First-principles data

At the DFT (PBEsol) level, tetragonal Ag2Ir5 (I4/mmm, no. 139) (remark: without LO-TO splitting) shows a highest optical phonon frequency at Γ of 208 cm-1. At the DFT (PBEsol) level, RaMgBiH (P3m1) (remark: without LO-TO splitting) shows a highest optical phonon frequency at Γ of 997 cm-1. At the r2SCAN meta-GGA level, InGa3Sb4 (Pmm2) (remark: without LO-TO splitting) shows a highest optical phonon frequency at Γ of 219 cm-1. According to DFT (PBEsol), cubic Ba2BiO6 (Fm-3m, no. 225) (remark: without LO-TO splitting) has a highest optical phonon frequency at Γ of 526 cm-1.